{"formula": "PbCdBr2I2", "sg": "C2/m", "case": "2D sheet, layer count 2", "xc": "rVV10", "cleaving energy [J/m²]": 0.26}
{"formula": "FrAu3Se2", "sg": "C2/m", "xc": "PET-MAD-S 1.6 (machine-learned potential)", "B0 [GPa]": 12}
{"formula": "(10-10)-oriented Mg3Y3IrPt2 surface", "sg": "P-62m", "case": "6.3 Å thin film", "xc": "HISS", "work function [eV]": 3.25}
{"formula": "SnAs", "sg": "R3m", "case": "sheet, 1 layer", "xc": "rVV10", "electron affinity (EA) [eV]": 4.42}
{"formula": "Ba2Zn3Ga4Sn", "sg": "P-4m2", "case": "neutral v_Ga (site 2 of 3), 30-atom supercell", "xc": "r²SCAN", "average outward breathing displacement of the defect's nearest neighbours [Å]": 0.053, "maximum host-atom displacement [Å]": 0.263}
{"formula": "(001)-oriented BaAuGa2 surface", "sg": "Cmcm", "case": "10.8 Å thin film", "xc": "HSE06", "work function [eV]": 3.09}
{"formula": "AlSiO3", "sg": "P-31m", "xc": "HSE06", "Voigt–Reuss–Hill shear modulus [GPa]": 97.15, "Hill-averaged Young's modulus [GPa]": 244.2, "elastic constant C11 [GPa]": 384.2, "elastic constant C12 [GPa]": 101.1, "elastic constant C13 [GPa]": 76.46, "elastic constant C33 [GPa]": 261.0}
{"formula": "B20 PtAl", "sg": "P213", "case": "Si substituting for Pt, 12.5% Si", "xc": "MS0", "average DOS within approximately ±0.4 eV of the Fermi level [states/eV per atom]": 0.263}
{"formula": "Sr8Cd2In2Sn3Si", "sg": "Fmm2", "xc": "PBEsol", "alloy formation enthalpy from the Pmm2 parent compounds Sr4CdInSi2 and Sr4CdInSn2 [meV atom⁻¹]": 4.671}
{"formula": "TaW2S6", "sg": "Cm", "case": "P_S (site 1 of 6), substitution level 1/30", "xc": "HSE06+D3(BJ)", "remark": "doubtful: the average over energy may be far from the value at the Fermi level itself, and can even change the other way", "average DOS within approximately ±0.4 eV of the Fermi level [states/eV per atom]": 0.223}
{"formula": "(0001)-oriented Pd3Zn2Al2 surface", "sg": "R-3m", "case": "13.6 Å thin film", "xc": "mTASK", "work function [eV]": 3.86}
{"formula": "Zr4CuC2N", "sg": "R-3m", "xc": "r²SCAN", "average DOS within approximately ±0.2 eV of the Fermi level [states/eV per atom]": 0.514}
{"formula": "Pd6InSb", "sg": "P-6m2", "xc": "r²SCAN", "average DOS within approximately ±0.4 eV of the Fermi level [states/eV per atom]": 0.409, "Voigt–Reuss–Hill shear modulus [GPa]": 41.42, "Hill-averaged Young's modulus [GPa]": 114.5, "elastic constant C11 [GPa]": 238.8, "elastic constant C12 [GPa]": 128.8, "elastic constant C13 [GPa]": 118.7}
{"formula": "Pt5S2Se3Te5", "sg": "P3m1", "case": "neutral v_Se (site 2 of 3), 60-atom cell, μi = μi(pure element)", "xc": "PET-OMat-S (machine-learned potential)", "remark": "doubtful: it includes the strain energy of another functional's geometry", "ΔEf [eV]": 1.55}
{"formula": "(110)-oriented Zr4TiZn5 surface", "sg": "P4/mmm", "case": "9.2 Å thin film", "xc": "LDA", "calculated band-gap energy [eV]": 0.00}
{"formula": "NaAcPb2S4", "sg": "I4/mmm", "xc": "PBEsol", "formation enthalpy [eV/atom]": -1.21}